HSE predicts that PtNiAl2 (Pm-3m, #221) (remark: doubtful: it includes the strain energy of another functional's geometry) has an energy relative to the Fm-3m ordering of 23.00 meV/atom.